Simulation summary

SiAs, neutral Si vacancy (site 3 of 3) in a sheet, 36-atom cell
functional: DFT (PBEsol)
electron affinity: 4.75 eV